{"formula": "CInTb₃", "sg": "#221", "xc": "DFT (r2SCAN)", "remark": "4f levels left out", "calculated band gap [eV]": 0.0}